DFT results

SiH3(NiPr2) on the Si(100)-(2×1):F surface, one F on every dimer atom, coverage 0.85 per nm², reacted: split into SiC6H16NF (with F from the surface, unbound) and H (on Si), 1 Si-H bond opened / ωB97M-V//r2SCAN+rVV10 (remark: not checked against measurements; other products may be lower) / adsorption energy of the reacted state relative to the gas-phase molecule (negative if exothermic) -1.37 eV
HNEt2 adsorbed on amorphous SiO2 with 4.1 OH per nm², coverage 0.69 per nm², reacted: C4H12N (with H from the surface, unbound) / rev-vdW-DF2//r2SCAN+rVV10 (remark: the same calculation in r2SCAN+rVV10 missed its lab check; one small patch, and a learned potential made the glass; the surface is metastable, as it has a lower form; other products may be lower) / adsorption energy of the reacted state relative to the gas-phase molecule (negative if exothermic) -1.32 eV